crystal	system	functional	remark	core-level Ru 3d5/2 binding energy (from the Fermi level, calibrated to one measured line) [eV]	core-level Ru 3d5/2 binding-energy shift (relative to the substrate's own line) [eV]
bare Ru(0001)	surface Ru atom (bonded to H and 9 Ru, and to C and Si of the adsorbate; 0.1 Å above the adsorbate-free surface's top heavy atom; one of 2 alike) beside reacted SiHMe3 (split into C3H9Si (on Ru) and H (on Ru)), coverage 0.99 per nm²	RPBE ΔSCF on r2SCAN+rVV10 geometries	its lab check passed, but had no case like this; other products may be lower	279.75	-0.25